buckled-dimer p(2×2) phase of the clean (100) face of silicon, reaction Si3H8 → Si2H5* + SiH3*, simulation cell cross-section 1.18 nm² by optB88-vdW//r2SCAN+rVV10 (remark: not checked against measurements) -> reaction energy (from the separated reactants to the adsorbed products) -2.48 eV
elementary step NH3* + * → NH2* + H* on Rh(211) by rev-vdW-DF2 (remark: not checked against measurements) -> reaction energy (each species adsorbed separately) -0.35 eV
bare Ru(0001) surface, reaction [C2H3O2]* + HfCpCl3 → Cl* + [C2H3O2]Hf(C5H5)Cl2* (HfCpCl3 = trichloro(cyclopentadienyl)hafnium) at a full inhibitor layer of acetic acid (bound by AcOH → C2H3O2* + ½ H2; 7.6 per nm²), simulation cell cross-section 1.57 nm² by optB88-vdW//r2SCAN+rVV10 (remark: not checked against measurements; a product has no bond to the surface, and might desorb) -> reaction energy (from the separated reactants to the adsorbed products) -0.98 eV
surface reaction SiHCl3_ad → SiCl3_ad + H_ad on Si-terminated MoSi2(112) (tetragonal phase) in the presence of 16.9 coadsorbed F per nm², cell cross-section 1.24 nm^2 by RPBE//rev-vdW-DF2 (remark: not checked against measurements; the surface itself rearranges; the layer rearranges into a higher form than its reference, and a lower one may exist; may include a further rebuilding of the surface) -> reaction energy (each species adsorbed separately) 1.76 eV
β-Si3N4(0001) slab carrying 6.0 OH and 6.0 NH surface groups per nm², reaction O-H* + HfCl4 → O-HfCl3* + HCl at a full inhibitor layer of (dimethylamino)trimethylsilane (bound by SiMe3(NMe2) + H* → SiC3H9* + C2H7N; 2.0 per nm²), simulation cell cross-section 1.50 nm² by ωB97M-V//r2SCAN+rVV10 (remark: not checked against measurements; the slab has a lower form) -> reaction energy (from the separated reactants to the separated products) 0.38 eV
amorphous SiOCN with 11% H (modelled as Si40O40N18C10H14), reaction Si-C + HF → Si-F + H-C of one molecule with one Si-C bond, mean over 3 typical bonds by r2SCAN on r2SCAN+rVV10 geometries (remark: the same calculation in r2SCAN+rVV10 missed its lab check on reaction energies; the glass is a bond-switching model) -> reaction energy (from the free gas and the empty glass, negative if favourable) -0.49 eV
methylated amorphous SiO2 (a model of SiOCH), with 2.8 Si-CH3 and 1.4 OH per nm², reaction PhCOOH → C7H5O2* + H* (by O-H scission, opening one of the surface's Si-O bonds; PhCOOH = benzoic acid), 1.45 nm² cell by HSE06-D3(BJ)//r2SCAN+rVV10 (remark: not checked against measurements; one patch of a glass that a learned potential made; the slab may have a lower form) -> reaction energy (from the separated reactants to the adsorbed products) -0.04 eV
reaction CH3C(O)CHCCHCH* + O* → CH3C(O)CHCCHC* + OH* on the Ir(111) surface by optB88-vdW//rev-vdW-DF2 (remark: not checked against measurements) -> reaction energy (each species adsorbed separately) 0.35 eV